Simulation summary

Ruddlesden-Popper Ba2SnO4 in I4/mmm, (100) surface, 10.4 Å film by HSE06 => mean distance to the nearest neighbour 2.223 Å, distance between the film's outermost nuclei 8.420 Å, shortest distance between two atoms 2.035 Å
(11-20) CuLaS2 surface in P3m1, 12.1 Å slab by HSE12 => ionization energy 4.85 eV
Ag6Cu in I4/mmm by LDA => density of states within about 0.4 eV of the Fermi level 0.273 states/eV per atom
MgY2CoO6 in R-3 by r2SCAN+rVV10 => net magnetic moment 0.10 μB/atom
(110) O6SnTa2 surface in C2/m, 14.1 Å slab by HISS+SOC (remark: doubtful: it includes the strain energy of another functional's geometry) => surface energy 0.47 J/m2
Zn3Zr in P63/mmc by optB88-vdW => density of states within about 0.4 eV of the Fermi level 0.408 states/eV per atom
As2Ga3Sb in P-4m2, neutral antisite gallium on the arsenic sublattice (Ga_As) (site 1 of 3), 24-site supercell, all Δμ = 0 relative to the elemental phases by HSE06 (remark: doubtful: it includes the strain energy of another functional's geometry) => formation energy 2.16 eV
Ti3PtC2 in P63/mmc by BLYP => density of states within about 0.4 eV of the Fermi level 0.583 states/eV per atom
Ba3Bi2Na3P in P31m, neutral phosphorus self-interstitial (P_i), supercell of 27 atoms by PBEsol (remark: doubtful) => net spin moment of the cell 0.204 μB, largest spin moment on one atom 0.027 μB
(101) O4SiZn2 surface in I-42m, 12.1 Å slab by PBEsol => surface energy 0.70 J/m2
Ba3O9Ti4 in R-3m by r2SCAN => lattice constant a 5.653 Å, lattice constant c 22.91 Å
Sn2Te2Se in R-3m, sheet, 1 layer by LDA (remark: doubtful: the k-mesh, or the interpolation on it, may be too coarse) => density of states within about 0.2 eV of the Fermi level 0.452 states/eV per atom